Simulation summary

Within SevenNet-l3i5 (machine-learned potential), Zr4AuIn3 [P4/mmm] is found to have a mean atomic volume of 21.8 Å3/atom.

Within WC, Al2SiS [I-42d] (+2% uniaxial strain along [100], other dimensions held) is found to have a calculated band-gap energy of 1.08 eV.

Within rVV10, In$_2$Se$_5$S [P1] (+2% uniaxial deformation along [001]) is found to have a mean atomic volume of 29.0 Å3/atom.

Within PBEsol, CdBe4S4Se [I-4m2] is found to have a second-order elastic constant C$_{13}$ of 62.90 GPa, a second-order elastic constant C$_{33}$ of 140.9 GPa, a second-order elastic constant C$_{44}$ of 53.74 GPa, an isotropic Poisson ratio (VRH) of 0.269, a speed of sound (longitudinal, polycrystalline) of 6.395 km s⁻¹ and an isotropic aggregate V$_S$ of 3.594 km s⁻¹.